{"compound": "W-Ru-Ga compound WRu2Ga", "space_group": "P4/mmm, No. 123", "method": "vdW-DF3-opt1", "remark": "doubtful: it includes the strain energy of another functional's geometry", "heat of formation [eV/atom]": -0.18}
{"compound": "Ca2CoCuO4 (calcium cobalt copper oxide)", "space_group": "Immm, No. 71", "system": "Immm configuration, 100% heteroatomic pairs", "method": "hybrid DFT (HSE06)", "remark": "doubtful: it includes the strain energy of another functional's geometry", "heat of formation [eV/atom]": -1.87}
{"compound": "TaNb2Se6H3", "space_group": "Cc, No. 9", "method": "PET-OMAD-S (machine-learned potential)", "remark": "doubtful: it includes the strain energy of another functional's geometry", "heat of formation [eV/atom]": -0.77}
{"compound": "AuAgSn4", "space_group": "Imma", "method": "DFT (r2SCAN)", "heat of formation [eV/atom]": 0.04}